Simulation summary

| Formula | Symmetry | System | Method | Remark | Result |
|---|---|---|---|---|---|
| α-Al2O3 | - | Ar_{i} defect | r²SCAN | may be far off, from a poor partition | argon Bader net charge at a total defect charge of +3 -0.10 e; argon Bader net charge at a total defect charge of 0 -0.20 e; argon Bader net charge at a total defect charge of -2 -0.24 e |
| MgO | - | Ar_{i} defect | r²SCAN | - | argon Bader net charge at a total defect charge of 0 -0.18 e |
| ferroelectric orthorhombic HfO2 | - | Ar_{i} defect | r²SCAN | the guest may have taken a host atom's site | argon Bader net charge at a total defect charge of +3 -0.02 e; argon Bader net charge at a total defect charge of +2 -0.03 e |
| 4H-SiC | P63mc | interstitial Ar | r²SCAN | - | argon Bader net charge at a total defect charge of +2 -0.08 e; argon Bader net charge at a total defect charge of +1 -0.18 e; argon Bader net charge at a total defect charge of 0 -0.23 e |
| c-In2O3 | - | Ar_{i} defect | r²SCAN | this charge state isn't settled | argon Bader net charge at a total defect charge of +3 0.04 e; argon Bader net charge at a total defect charge of +1 0.00 e |
| zinc-blende InAs | F-43m | interstitial Ar | r2SCAN+rVV10 | - | argon Bader net charge at a total defect charge of 0 -0.14 e |